Calculated properties

Q: What does ωB97M(2)//PBE0-D3(BJ) give for gaseous RhCl(CO)2 (partial pressure 10 Pa in 100 Pa of N2) (remark: not checked against measurements)?
A: The log10 of the equilibrium monomer fraction at 100 °C, per formula unit is -12.2, the log10 of the equilibrium monomer fraction at 200 °C, per formula unit is -8.1, the log10 of the equilibrium monomer fraction at 300 °C, per formula unit is -5.4 and the log10 of the equilibrium monomer fraction at 400 °C, per formula unit is -3.5.

Q: What does DD-PBE0 on HSE06 geometries give for Ga on C's site in C (space group Fd-3m) (charge +1, spin 1, about C3v symmetry, nucleus: C with 4 C at 1.52 to 1.55 Å, 2.34 Å from the atom with the most spin, mean of 3 alike) (remark: probably depends on the cell's size)?
A: The isotropic ¹³C hyperfine coupling constant is 5.20 MHz, the dipolar part of the ¹³C hyperfine interaction, (A∥ − A_iso)/2 is 2.13 MHz and the net unpaired spin inside the atomic Voronoi polyhedron is 0.029 electrons.

Task: estimate the harmonic transition-state theory on RPBE//rev-vdW-DF2 result for the elementary step AlH(CH3)2* → AlH(CH3)* + CH3* on IrAl(110) (Al/Ir termination) precovered with 7.8 Cl per nm² (supercell area of 1.02 nm²) (remark: the saddle has no imaginary mode on a rigid slab; the surface itself rearranges; the layer rearranges into a higher form than its reference, and a lower one may exist; the barrier may be too low, as DFT didn't follow the whole path; any barrier to entering the layer is left out).
Answer: log10 of the reactive sticking coefficient at 300 °C, neglecting site blocking by the layer -9.9

Q: What does RPBE//r²SCAN+rVV10 give for the reaction O-AlMe2* + H2O → O-AlMe(OH)* + CH4 (co-reactant's ligand exchange; following O-H* + AlMe3 → O-AlMe2* + CH4; the grafted Al is bonded to one O and one OH of the surface) on a-HfO2 with 6.7 OH/nm² (1.19 nm² supercell) (remark: not checked against measurements; one patch of a glass that a learned potential made)?
A: The E_ads of the unreacted molecule (negative = bound) is 0.05 eV and the energy of reaction from isolated reactants to isolated products, at the best site identified is -1.42 eV.

Task: estimate the HSE06 ΔSCF on r²SCAN+rVV10 geometries result for a surface Ge atom (bonded to 4 Ge, and to Ru of the adsorbate; 1.9 Å below the adsorbate-free surface's top heavy atom) beside intact adsorbed Ru(EtCp)2 on clean Ge(100)-p(2×2) with buckled dimers (at a coverage of 0.78/nm²) (remark: its lab check passed, but had no case like this; partly dissociated, with a bond stretched by over 18%; a 3p hole stands in for the 3d one).
Answer: BE(Ge 3d5/2) relative to E_vac of the surface prior to adsorption (single-line experimental calibration) 33.94 eV and Ge 3d5/2 relative binding energy (substrate line set to zero) 0.11 eV

Q: What does CCSD(T)//ωB97X-D3(BJ) give for the gas-phase dissociative electron attachment e⁻ + SnCl3(SMe) → SnCl2(SMe) + Cl⁻ (remark: not checked against measurements)?
A: The thermochemical onset at 0 K is 0.08 eV.

Task: estimate the HSE06 ΔSCF on r²SCAN+rVV10 geometries result for a C atom (in C4H10GaO3; bonded to 3 H and C; one of 2 alike) of the adsorbed product of the step O-GaEt2* + O3 → O-GaEt(OOOEt)* (earlier: GaEt3 binds at O-H and loses Et as C2H6) on α-cristobalite SiO2(101) with 4.9 single silanols per nm² (coverage 0.61 per nm²) (remark: its lab check passed, but had no case like this; the product may have lower forms).
Answer: BE(C 1s) relative to E_vac of the surface prior to adsorption (single-line experimental calibration) 290.06 eV

Q: What does ωB97X-D3(BJ) give for the reactant complex of the gas-phase protolysis Hf(N(CH3)2)3Cp + N2H4 → Hf(N(CH3)2)2(NH2NH)Cp + HN(CH3)2 (singlet)?
A: The distance between the H and N atoms that become bonded in the reaction is 2.22 Å and the H-N Mayer bond order (bond formed by the reaction) is 0.00.

Task: estimate the harmonic transition-state theory on rev-vdW-DF2 result for the reaction Al(CH3CH(CH2)CH3)F2* → Al(CH3CH(CH2)CH3)F* + F* on Al-terminated D023-ZrAl3(110) (remark: this method missed its lab check on barriers).
Answer: log10 of the forward rate constant in s⁻¹ at 200 °C 8.1, log10 of the forward rate constant in s⁻¹ at 300 °C 9.0, log10 of the forward rate constant in s⁻¹ at 400 °C 9.6, log10 of the site-normalized backward rate constant in s⁻¹ at unit coverages, 300 °C 10.9 and common logarithm of the reaction probability per molecule striking the surface from the gas at 300 °C 0.0

Q: What does DD-RSH-CAM give for an Ar_i center in ceria (cerium dioxide) (space group Fm-3m) (remark: this charge state isn't settled)?
A: The Ar–O nearest-neighbour bond length for charge 0 is 2.51 Å and the Ar–O nearest-neighbour bond length for charge -1 is 2.53 Å.

Q: What does rev-vdW-DF2 give for the reaction SiHF2* → SiF2* + H* on Si-terminated HfSi(210) (axes b < c < a) (remark: not checked against measurements)?
A: The surface reaction energy ΔE, each adsorbate in its own cell is 0.07 eV.

Q: What does LAK on r²SCAN geometries give for a Ga atom (bonded to 5 O; to 4 O without the defect; 3.55 Å from the defect) at an O vacancy holding one H (charge -1; as H on metal; the missing O was bonded to 3 In and 1 Zn; nearest metals Zn at 2.1 Å, In at 2.3 Å, In at 2.5 Å, In at 2.5 Å and In at 2.8 Å) in InGaZnO4 (amorphous, low density, 5.53 g/cm³) (remark: such values missed their lab check; a learned potential made the glass; it may ionize in a larger cell; metals trap two of the electrons, and in HSE06 such forms are almost never as stable as charge +1)?
A: The ⁷¹Ga quadrupolar coupling constant C_Q is -5.4 MHz.

Task: estimate the harmonic transition-state theory on RPBE//rev-vdW-DF2 result for the conversion of adsorbed CH3CH2I to adsorbed CH3CHI plus adsorbed hydrogen on Ru(0001) covered beforehand by 1.3 DMPD per nm² (1.59 nm² cell, dmpd: 2,4-dimethylpentadienyl) (remark: any barrier to entering the layer is left out; only an estimate, as no saddle converged; further bonds break past the saddle).
Answer: log10 of the reactive sticking coefficient at 300 °C, neglecting site blocking by the layer -10.9

Q: What does DFT-r2SCAN give for an O atom (bonded to 4 Zn; 3.47 Å from the defect) at an O vacancy with one H 2.3 Å away (charge -1; as H on metal; the missing O was bonded to 2 Ga and 1 Zn; the metals nearest to the vacant site are Ga at 1.6 Å, Ga at 1.8 Å, Zn at 2.5 Å, Zn at 2.9 Å and Zn at 3.3 Å) in amorphous Ga-Zn mixed oxide with a molar Ga-to-Zn ratio of 1:5 (remark: such values missed their lab check; a learned potential made the glass; metals trap two of the electrons, and in HSE06 such forms are almost never as stable as charge +1)?
A: The ¹⁷O quadrupolar coupling constant C_Q is -1.58 MHz and the quadrupole asymmetry parameter η is 0.68.

Task: estimate the r²SCAN+rVV10 result for the reaction Pd* + 2 Cl* + H(Me2amd)(g) → Pd vacancy + PdCl(Me2amd)(g) + HCl(g) (Me2amd = N,N'-dimethylacetamidinate) at a top Pd atom (originally bonded to 4 Cl) on α-phase PdCl2(110) (1.55 nm² supercell) (remark: this method missed its lab check on which materials etch).
Answer: overall reaction energy, normalized per atom removed 4.62 eV

Q: What does DFT-r2SCAN give for F on O's site in amorphous In-Ga-Zn oxide (In:Ga:Zn = 2:1:3) (at an O site originally bonded to Ga at 1.84 Å, Zn at 2.00 Å, Ga at 2.15 Å, In at 2.18 Å) (remark: a learned potential made the glass; not checked against measurements; one site in one model)?
A: The Fermi level, counted upwards from the conduction band minimum, at which the ion takes two electrons and parts into a neutral O vacancy and a distant ion (charge +1) is 0.71 eV.